First-principles data

At the hybrid DFT (HSE06) level, an Al atom occupying a Ge lattice site neighboring an O-site vacancy in tetragonal GeO2 (charge 0, spin 1/2, about C2v symmetry, nucleus: O with 3 Ge at 1.87 to 1.93 Å, 1.87 Å from the atom with the most spin) (remark: this charge is never the stable one) shows an isotropic hyperfine interaction with the oxygen-17 nucleus of -164 MHz, a ¹⁷O anisotropic HFCC A_aniso (A∥ = A_iso + 2A_aniso) of -16.1 MHz, a nuclear quadrupole coupling constant of ¹⁷O of 9.01 MHz, an electric field gradient asymmetry parameter of 0.03, a Voronoi atomic spin population ρ of 0.108 electrons and a spin-up minus spin-down s occupation in the atom's PAW sphere of 0.018 electrons.
According to r2SCAN on HSE06 geometries, a Li atom occupying a Zn lattice site neighboring a W atom occupying an In lattice site in ZnGaInO4 [P2/m] (Ga and Zn ordered in rows, charge +1, spin 1/2, on the In site with 6 O at a mean 2.19 Å, about C1 symmetry, nucleus: O with 1 W at 2.00 Å, 1 Zn at 2.06 Å and 2 In at 2.22 to 2.24 Å, 2.0 Å from the atom with the most spin) (remark: sensitive to the k-mesh; in a test radical the isotropic part was over 25% off the all-electron value) has an isotropic hyperfine interaction with the oxygen-17 nucleus of -9.34 MHz and a ¹⁷O anisotropic HFCC A_aniso (A∥ = A_iso + 2A_aniso) of -5.49 MHz.